Calculated properties

formula & symmetry & case & method & remark & result \\
\hline
Be2C3 & Pnnm, no. 58 & uniaxial strain ε = +3.6% along [010] & r2SCAN & without LO-TO splitting & top optical phonon 1859 cm⁻¹ \\
ordered Hf0.5Ti0.5Zn2Al & P-6m2, no. 187 & - & BLYP & doubtful: it includes the strain energy of another functional's geometry & energy of formation -0.03 eV per atom \\
CaMg2H6 & P4/mmm, no. 123 & - & HSE06 & without LO-TO splitting & top optical phonon 1773 cm⁻¹ \\
K7TaO6 & R3, no. 146 & - & PBEsol & doubtful: the cell is unstable against strain in DFT & elastic constant C11 -129.7 GPa; elastic constant C12 222.7 GPa; elastic constant C13 30.69 GPa; elastic constant C33 60.88 GPa; elastic constant C44 -3.17 GPa \\
ordered Cd0.6Mg0.4Se0.2Te0.8 & I-4m2, no. 119 & P = 4 GPa & r2SCAN & without LO-TO splitting & top optical phonon 294 cm⁻¹ \\
TaMo6 & R-3m, no. 166 & under biaxial strain of +1% in the (0001) plane & MACE-MPA-0 (machine-learned potential) & without LO-TO splitting & top optical phonon 224 cm⁻¹ \\
Cd2SeTe & P-4m2 & - & SevenNet-l3i5 (machine-learned potential) & - & volume 33.1 Å³ per atom \\
La4O & Pm-3m, no. 221 & - & PBEsol & - & bulk modulus 54 GPa \\
Ca2BeSbBi & Cmc21 & - & PBEsol & - & shear modulus (Hill average) 25.94 GPa; Young's modulus (Hill average) 64.34 GPa; Poisson's ratio (Hill average) 0.240; longitudinal speed of sound in a polycrystal 3.783 km/s; transverse speed of sound in a polycrystal 2.213 km/s \\
LiNbRhIn & F-43m, no. 216 & - & PET-MAD-S 1.6+D3(BJ) (machine-learned potential) & - & shear modulus (Hill average) 60.08 GPa; Young's modulus (Hill average) 158.6 GPa; elastic constant C11 196.3 GPa; elastic constant C12 121.8 GPa; elastic constant C44 82.82 GPa; Poisson's ratio (Hill average) 0.320 \\
La2Ni2Al & Immm, no. 71 & - & HISS & - & density of states within about 0.2 eV of the Fermi level 0.507 states/eV per atom \\
NbOCl2Br & C2/m, no. 12 & P = 8 GPa & HSE06+D3(BJ) & - & theoretical smallest direct gap 2.879 eV \\
Ti3RuRh2 & P4/mmm, no. 123 & - & r2SCAN+rVV10 & - & volume 14.5 Å³ per atom \\
HfTiTa6Si4 & Amm2 & - & HSE06 & - & longitudinal speed of sound in a polycrystal 5.619 km/s; transverse speed of sound in a polycrystal 3.265 km/s; elastic Debye temperature 426.5 K \\
Ta2NbW5 & P-4m2 & - & BEEF-vdW & - & energy of formation -0.08 eV per atom \\
MnAlGe & I4mm, no. 107 & - & BEEF-vdW & - & lowest optical phonon at the zone centre (negative if imaginary) 215.7 cm⁻¹ \\